DFT results

- Zr2PbSrO6 (No. 25), +1% uniaxial deformation along [010]: PBEsol cell volume per atom 14 Å3/atom
- AlGaAsSb (No. 160), +1% uniaxial deformation along [0001]: PBEsol average lateral strain -0.199 %
- Zn2Cd4S3Se3 (No. 156): PBE+D3 CBM effective mass 0.10 m₀
- GeBi2Sb2Te7 (P-3m1): LDA elastic constant C33 59.01 GPa, elastic constant C44 40.66 GPa
- ZrSSe (P-3m1): PBE+D3(BJ) mass density 4.850 g cm⁻³, average nearest-neighbor distance ⟨d_NN⟩ 2.598 angstrom, a 3.688 angstrom, cell parameter along the c axis 11.76 angstrom, average distance from the Zr site to its 6 nearest neighbors 2.622 angstrom
- PtCoFe2 (No. 160): EAM (force field) Hill shear modulus 44.32 GPa, E_VRH 121.4 GPa, elastic constant C11 251.6 GPa, elastic constant C12 128.8 GPa, elastic constant C13 94.25 GPa, elastic constant C33 257.0 GPa
- ZrOS (No. 115): PBEsol CBM effective mass 1.13 m₀
- ordered Cu2Sb0.5As0.5 (No. 99): PBEsol cell volume per atom 15 Å3/atom